Formula; Space group; Case; Theory; Incompressibility [GPa]
HfTiP; P-62m; -; PET-MAD-S 1.6 (machine-learned potential); 140
In4P2BiSb; Pm; Pm order with 83% unlike pairs; PET-MAD-S 1.6 (machine-learned potential); 51
Ba2Ir2Al7Tl; P2/m; -; MACE-MPA-0 (machine-learned potential); 61
PdAgZnTl; F-43m; -; r²SCAN; 99